HfO2:Ga (Pca2₁, 18.8% cation-site substitution, 4.69% of O sites vacant for charge balance), stress-free, Hf26Ga6O61 SQS supercell, one configuration
functional: DFT-PBEsol
remark: not checked against measurements
mean electronic dielectric constant: 4.96

(2×1) phase of H-covered Ge(001), reaction Si3H8(g) + H* → SiH3* + Si2H6(g) (exchange with a surface group; the molecule's Si atom gives one of its own H atoms to the leaving group, and takes the surface's) at a surface Ge atom, 2.56 nm² supercell
functional: r²SCAN+rVV10
new Si-Ge bond length in the product: 2.37 Å
new Si-H bond length in the product: 1.49 Å

gaseous AlH(CF3), name: hydrido(trifluoromethyl)aluminium
functional: ωB97M-V//ωB97X-D3(BJ)
aluminum 3p content of the orbital vacated by vertical electron removal: 44 %
aluminum 3s content of the orbital vacated by vertical electron removal: 28 %
hydrogen 1s content of the orbital vacated by vertical electron removal: 9 %
fluorine 2p content of the orbital vacated by vertical electron removal: 4 %
hole-orbital weight outside the occupied free-atom shells (vertical ionization): 8 %
RMS radius of the vertically ionized orbital: 1.7 Å

amorphous InGaO_x (In/Ga = 3/1), In atom (neighbours O at 2.03, 2.08, 2.11, 2.12 and 2.31 Å; nearest metal In at 3.19 Å; 2.42 Å from the defect) at an O vacancy (charge +2; the missing O was bonded to 4 In; nearest metals In at 2.4 Å, In at 2.5 Å, In at 2.6 Å, In at 3.1 Å and In at 3.2 Å)
functional: HSE06 on r²SCAN geometries
remark: such values missed their lab check, which had only other elements; a learned potential made the glass; includes a lasting rearrangement of the glass
C_Q(¹¹⁵In): 243 MHz
asymmetry parameter of the nuclear quadrupole interaction: 0.10

the gas-phase reaction W(NtBu)2(NMe2)2 → W(NtBu)2(NMe2) + NMe2
functional: a collision-limit estimate on PBE0-D3(BJ)
remark: not checked against measurements
log10 k∞ (s⁻¹), upper bound, 200 °C: -17.7
log10 k∞ (s⁻¹), upper bound, 300 °C: -11.1
log10 k∞ (s⁻¹), upper bound, 400 °C: -6.4

amorphous HfO2/amorphous InGa3Zn2O8 heterostructure, Ga atom (bonded to 6 O at 1.89 to 2.30 Å; 2.2 Å into the amorphous InGa3Zn2O8 from the interface) in a stack
functional: DFT-HSE06
remark: one small model of the interface
q_IAO(Ga) in the ground state: 1.06 e

gas-phase ion-pair formation e⁻ + SiCl3(NHtBu) → SiCl2(NHtBu)⁺ + Cl⁻ + e⁻
functional: r²SCAN-D4//ωB97X-D3(BJ)
remark: not checked against measurements
thermochemical onset at 0 K: 7.78 eV

Si(001) 2×1 surface with the first layer replaced by Ge, without co-adsorbates, reaction SiH3* → SiH2* + H* (decomposition of an adsorbed fragment; the group's H moves to a surface Ge atom that is three or more bonds from its site, and its Si atom bonds to a surface Ge atom that is two bonds from its site) at the two atoms of one dimer (Ge-SiH3 and Ge-H), 2.36 nm² supercell
functional: r²SCAN+rVV10
remark: not checked against measurements; a state with two lone dangling bonds may have a lower, spin-polarized form
reaction energy (ΔE_rxn): 0.08 eV

Si(001)-2×1 with adsorbed H on all spectator sites, band of the symmetric B-H stretch of BH2 bonded to Ge and Si (one mode per cell) at the reacting site after the step BH3(g) → BH2* + H* (at the two atoms of one dimer (bare Si and bare Ge)), 2.4 nm² surface cell
functional: DFT-PBEsol
remark: the product may have lower forms
ω_harm: 2425 cm-1

the aqueous cleavage of the Si-Si bond of SiF2-Si on an edge of a ten-atom cage cut from silicon and capped with H, as on a (100) face (a cluster model of silicon) by OH⁻, 3 further explicit waters, etchant at 1 mol/L, associative path
functional: ωB97M-V/SMD//B3LYP-D4
remark: this method missed its lab check; rough, as its top isn't a saddle
free energy of activation ΔG_act (25 °C, max. rise from reactants or any prior minimum): 38.6 kJ mol⁻¹
log10(k_Eyring/s⁻¹) per bond at 25 °C with 1 mol/L etchant: 6.0
log10 k_Eyring (second order, per bond, k in L mol⁻¹ s⁻¹, dilute limit, 25 °C): 6.0

low quartz (silicon dioxide), As–C complex (As_Si–C_O), charge 0, spin 1/2, about C1 symmetry, nucleus: O with 1 Si at 1.61 Å and 1 As at 1.79 Å, 2.67 Å from the atom with the most spin
functional: DFT-HSE06
¹⁷O Fermi contact term: -13.0 MHz
anisotropic part b of the ¹⁷O hyperfine interaction (A∥ = a_iso + 2b): -3.16 MHz
¹⁷O quadrupole coupling constant: -6.19 MHz
nuclear quadrupole coupling asymmetry η: 0.50
net spin within the atom's Voronoi cell: 0.018 electrons
site-projected net spin of s character (PAW sphere): 0.002 electrons

first intermediate in the aqueous cleavage of the Si-O bond of Si(OH)3-OB(OH)3⁻ (a cluster model of borosilicate glass) by water (helped by H3PO4), 3 further explicit waters, etchant at 1 mol/L, associative path; at this point: adduct
functional: B3LYP-D4/C-PCM
d(Si–O) for the bond to the leaving group: 1.769 Å

NbSi2 (niobium disilicide) (space group #180), B replacing Si
functional: DFT-r2SCAN
remark: not checked against measurements
ΔEf relative to the most stable B site (Nb-rich limit set by E_f = 0 for a native defect): 0.00 eV
ΔEf relative to the most stable B site (Si-rich limit set by E_f = 0 for a native defect): 1.82 eV
ΔEf relative to the most stable B site (midpoint chemical potentials): 0.68 eV

monolayer MoS2, after adsorbing 8.6 O per nm², 1.40 nm² cell
functional: r²SCAN+rVV10
remark: a rebuilt layer, which a real surface needn't reach
Bader charge before modification (mean), lifted surface S bonded to 2 added O: -0.66 e
average Bader charge after modification on lifted surface S bonded to 2 added O: 2.42 e

Cl loss from gas-phase TiCl3(NSi2H6)⁺ to give rearranged TiCl2(NSi2H6)⁺
functional: ωB97M-V//ωB97X-D3(BJ)
remark: not checked against measurements; the ion is at best metastable
E_diss at 0 K: 1.77 eV

splitting of surface-bound SiOC(CH3)(CHC(CH3)(O)) into surface-bound acac and one Si adatom on the (111) face of Mo, acac: acetylacetonate
functional: r²SCAN+rVV10//rev-vdW-DF2
remark: not checked against measurements
ΔE of reaction with adsorbates at infinite separation: -0.89 eV

gas-phase dissociative electron attachment e⁻ + AlMe(OiPr) → Al(OiPr) + CH3⁻
functional: PBE0-D3(BJ)//ωB97X-D3(BJ)
remark: not checked against measurements
thermochemical onset at 0 K: 1.54 eV

beta-Ga2O3 (space group C2/m), As on Ga's site, charge +2, on the Ga site with 4 O at 1.84 to 1.87 Å
functional: DFT-r2SCAN
q_Bader(O) averaged over 4 atoms 1.7 Å from the defect center: -1.21 e
q_Bader(Ga) averaged over 2 atoms 3.1 Å from the defect center: 1.92 e
q_Bader(O) averaged over 3 atoms 3.3 Å from the defect center: -1.29 e
Bader charge on a single Ga atom at 3.3 Å from the defect centre: 2.00 e
q_Bader(Ga) averaged over 2 atoms 3.4 Å from the defect center: 2.00 e
q_Bader(O) averaged over 3 atoms 3.4 Å from the defect center: -1.29 e

(La, Al) co-substituted perovskite SrTiO3 (1 La on Sr sites and 1 Al on Ti sites per 4 formula units), (111) epilayer, +2% biaxial strain, most stable atomic arrangement identified, sp. gr. P1
functional: r²SCAN+rVV10
remark: not checked against measurements; for one orientation of the dopants
elastic strain energy relative to the stress-free state: 54.2 meV per formula unit
mean biaxial stress (negative if compressive): 7.3 GPa

(111) SrTiO3/SrZrO3 perovskite SL, 2 and 2 cation planes in turn, stress-free, space group Pc, pseudocubic axes a ≤ b ≤ c, single domain at 0 K and fixed strain
functional: r²SCAN+rVV10 with PBEsol's Born charges and ε∞
remark: this method missed its lab check; omits the quantum motion that keeps real SrTiO3 non-polar
finite-field dielectric constant along the stacking direction between ±1 MV/cm: 77.4
polarization induced by 1 MV/cm (normal to the layers, in the stiffer sense): 6.69 μC/cm²
energy density stored at 1 MV/cm (normal to the layers, in the stiffer sense): 3.32 J/cm³
polarization induced by 1 MV/cm (normal to the layers, in the softer sense): 6.84 μC/cm²
energy density stored at 1 MV/cm (normal to the layers, in the softer sense): 3.40 J/cm³

3C-silicon carbide, Sc replacing Si, -1 charge state, 1 × 10²⁰ defects per cm³, excluding phonon scattering by free carriers
functional: PBEsol (partly with r²SCAN force constants) + T-matrix and Boltzmann transport
remark: the same calculation in r2SCAN missed its lab check on dopants that give free carriers; the defect's scattering is probably a little low; may not be converged in the phonon mesh; from a small supercell, whose images affect the defect strongly
phonon thermal conductivity at 300 K with mean free paths limited to 20 nm by boundary scattering: 30.1 W m-1 K-1
phonon thermal conductivity at 300 K with mean free paths limited to 100 nm by boundary scattering: 67.0 W m-1 K-1
phonon thermal conductivity at 300 K with mean free paths limited to 1000 nm by boundary scattering: 118 W m-1 K-1

Ru(0001) fully covered with fcc-site H, Zr atom (in C11H24N3Zr, which has no bond to the surface; bonded to 3 N and 5 C) of reacted ZrCp(NMe2)3 (turned into C11H24N3Zr (with H from the slab, with no bond to the surface)), adsorbate coverage of 0.99 per nm²
functional: RPBE ΔSCF on r²SCAN+rVV10 geometries
remark: its lab check passed, but had no case like this; its calibration, in a metal, may not carry over; other products may be lower; a charge-transfer final state, so the main line may lie higher; less sure for a transition metal in a compound
Zr 3d5/2 core-level binding energy relative to EF (calibrated against one experimental peak): 181.09 eV

elementary step SiF3CH3* → SiF2CH3* + F* on Si-terminated MoSi2(10-11) (hexagonal phase)
functional: r²SCAN+rVV10//rev-vdW-DF2
remark: not checked against measurements
ΔE of reaction with adsorbates at infinite separation: 0.02 eV

Mo_Se–V_Se complex with both defects in the same Se plane of free-standing monolayer 2H-MoSe2
functional: r²SCAN+rVV10
remark: not checked against measurements
formation energy when neutral (from bcc Mo and solid Se): 7.36 eV
formation energy of the neutral defect under Mo-rich conditions: 5.31 eV
formation energy of the neutral defect under Se-rich conditions: 9.40 eV